When rhombohedral Th₃Pd₄ (R3̄, no. 148) is calculated with r²SCAN, the Fermi velocity is 2.87 10⁵ m/s.